Simulation summary

SiO$_{2}$(101) surface (α-cristobalite) bearing 4.9 OH/nm² as single silanols, reaction O-WCl4* + H2O2 → O-WCl3(OOH)* + HCl (co-reactant's ligand exchange; following O-H* + WCl5 → O-WCl4* + HCl; the grafted W is bonded to one O and one OH of the surface), 1.63 nm² surface cell | r2SCAN+rVV10 (remark: the saddle may be that of another motion) | lower bound on the imaginary mode frequency at the first-order saddle point: 51 1/cm